DFT results

Q: What does r2SCAN give for V<sub>6</sub>FeAl in Pm-3?
A: The V 3d electron count per atom (filled states) is 4.0, the occupied V 3d band center relative to the Fermi level is -1.64 eV, the Fe 3d electron count per atom (filled states) is 6.8, the occupied Fe 3d band center relative to the Fermi level is -2.40 eV, the Al 3p electron count per atom (filled states) is 2.6 and the occupied Al 3p band center relative to the Fermi level is -2.90 eV.

Q: What does r2SCAN give for MnSn<sub>3</sub>S<sub>6</sub> in P2<sub>1</sub>/m?
A: The conduction-band density-of-states effective mass is 1.5 m_e, the effective density of states at the conduction band edge at room temperature is 4.6e+19 cm⁻³, the spacing of the two lowest conduction bands in the spin channel of the CBM is 0.13 eV, the hole mass is 3.5 m_e, the m<sub>h</sub>* (DOS) is 4.0 m_e and the valence band effective density of states N<sub>v</sub> at room temperature is 2e+20 cm⁻³.

Task: estimate the r2SCAN result for V<sub>3</sub>Mn in R-3m.
Answer: magnetization M 0.00 Bohr magnetons per atom

Q: What does r2SCAN give for Ba<sub>2</sub>Y<sub>2</sub>CuPtO<sub>8</sub> in Pnma?
A: The magnetization M is 0.00 Bohr magnetons per atom.

Task: estimate the r2SCAN result for Y<sub>2</sub>RuAg in Fm-3m.
Answer: absorption cross section per particle volume (C<sub>abs</sub>/V) for a small sphere immersed in water, 400 to 700 nm 21 μm²/μm³ and absorption cross section per particle volume (C<sub>abs</sub>/V) for a small sphere immersed in water, 700 to 1350 nm 5.7 μm²/μm³

Task: estimate the r2SCAN result for HfCuAu in P4/mmm.
Answer: Hf 5d electron count per atom (filled states) 3.2, occupied Hf 5d band center relative to the Fermi level -3.15 eV, Cu 3d electron count per atom (filled states) 9.7, occupied Cu 3d band center relative to the Fermi level -3.68 eV, Au 5d electron count per atom (filled states) 9.5 and occupied Au 5d band center relative to the Fermi level -5.96 eV

Task: estimate the r2SCAN result for LaPtAuAl<sub>2</sub> in P4/nmm.
Answer: NN Pt–Al separation 2.48 Å, NN Au–Al separation 2.62 Å and NN La–Pt separation 3.36 Å

Task: estimate the r2SCAN result for MnP-type ZrTe in Pnma.
Answer: bare Drude plasma energy 2.01 eV, lowest unscreened intraband plasma energy over electric-field directions 1.66 eV, ħω of the lowest plasmon 17.81 eV, solar absorptance of an opaque sample 54 %, luminous transmittance T<sub>lum</sub> for a 10 nm thin film 33 % and hyperbolic spectral bandwidth Δ(ħω) 0.00 eV

Task: estimate the r2SCAN result for Y<sub>3</sub>Ga<sub>7</sub>Al<sub>2</sub> in Cmmm.
Answer: shear elastic modulus 45.5 GPa, modulus of elasticity 114 GPa, Poisson coefficient 0.25, ρ<sub>calc</sub> 5.71 g/cc, incompressibility K 76.4 GPa and elastic anisotropy (universal index) 0.14

Q: What does r2SCAN give for Cu2GeF6 in P42/mnm?
A: The Drude plasma energy ħΩ_p is 0.49 eV, the rms Fermi velocity ⟨v_F²⟩^(1/2) is 1.45 ×10⁵ m/s, the ρ<sub>0</sub> × λ is 484 ×10⁻¹⁶ Ω m², the plasma frequency along the direction where it is lowest is 0.48 eV, the highest plasma frequency ω<sub>p</sub> in any direction is 0.49 eV and the resistivity–mean free path product along the best axis is 480 ×10⁻¹⁶ Ω m².

Task: estimate the r2SCAN result for AuRhF<sub>5</sub> in C2/c.
Answer: dE_g/dP 18.6 meV/GPa, computed band gap volume deformation potential -0.61 eV, computed dE_g^dir/d ln V -0.89 eV, d ln M/d ln V -0.07 and incompressibility K 32.9 GPa

Q: What does r²SCAN+rVV10 give for CsPtS<sub>2</sub> in Cmcm?
A: The effective electron mass in the c direction is 0.82 m_e, the electron effective mass along the a axis is 6.1 m_e and the m<sub>e</sub>*[010] is 7.8 m_e.

Task: estimate the r2SCAN result for Au<sub>8</sub>In<sub>2</sub>Ge in Immm.
Answer: R at λ = 450 nm 63 %, R at λ = 550 nm 70 %, R at λ = 633 nm 73 % and R at λ = 650 nm 73 %

Task: estimate the r2SCAN result for Ni<sub>3</sub>Au<sub>2</sub>In<sub>2</sub> in R-3m.
Answer: wavelength at the reflectance minimum 520 nm and reflectivity at the dip 42 %

Task: estimate the r2SCAN result for NbAl in P2<sub>1</sub>/m.
Answer: absolute value of the nuclear quadrupole coupling constant of aluminum 5.54 MHz and max. NQR freq. (Al) 1.48 MHz

Task: estimate the r2SCAN result for Sc<sub>4</sub>Hf<sub>2</sub>Sn<sub>3</sub>N<sub>3</sub> in C2/c.
Answer: worst-axis ρ<sub>0λ</sub> 34.8 ×10⁻¹⁶ Ω m²

Task: estimate the r2SCAN result for Ba2Pd6SnGe in C2/m.
Answer: average Bader charge of Ba 1.34 e, average Bader charge of Pd -0.52 e, average Bader charge of Sn 0.29 e and average Bader charge of Ge 0.16 e

Q: What does r²SCAN+rVV10 give for IrTeI in P2<sub>1</sub>/m?
A: The average Bader volume of Ir is 20.2 Å^3, the average Bader volume of Te is 30.3 Å^3 and the average Bader volume of I is 33.2 Å^3.

Q: What does r2SCAN give for MgAg6Sb in P4/mmm?
A: The silver 4d density of states at the Fermi energy per eV per silver atom is 0.047, the antimony 5s density of states at the Fermi energy per eV per antimony atom is 0.075 and the antimony 5p density of states at the Fermi energy per eV per antimony atom is 0.60.

Q: What does r2SCAN give for Na5LuW4O16 in I41/a?
A: The dE_g/dP is -7.4 meV/GPa, the computed band gap volume deformation potential is 0.43 eV, the computed dE_g^dir/d ln V is 0.43 eV and the incompressibility K is 57.5 GPa.

Q: What does r²SCAN+rVV10 give for Na<sub>4</sub>Sr<sub>3</sub>As<sub>4</sub> in Immm?
A: The conduction-band density-of-states effective mass is 1.3 m_e, the effective density of states at the conduction band edge at room temperature is 3.7e+19 cm⁻³, the gap to the next-higher conduction band is 1.45 eV, the hole mass is 0.50 m_e, the m<sub>h</sub>* (DOS) is 0.66 m_e and the valence band effective density of states N<sub>v</sub> at room temperature is 1.3e+19 cm⁻³.

Task: estimate the r2SCAN result for Ba<sub>2</sub>MgAu<sub>4</sub>Si<sub>3</sub> in P-4m2.
Answer: density of states at the Fermi level with spin-orbit coupling 0.35 per eV per atom

Task: estimate the r2SCAN result for CaAg<sub>2</sub>InS<sub>4</sub> in I-42m.
Answer: bare Drude plasma energy 2.92 eV, lowest unscreened intraband plasma energy over electric-field directions 0.37 eV, ħω of the lowest plasmon 1.26 eV, onset of interband transitions 1.44 eV, width of the transparent region above the plasmon frequency 0.18 eV and solar absorptance of an opaque sample 73 %

Q: What does r2SCAN give for paraelectric K<sub>2</sub>SeO<sub>4</sub>?
A: The average Bader volume of K is 19.5 Å^3, the average Bader volume of Se is 8.2 Å^3 and the average Bader volume of O is 17.8 Å^3.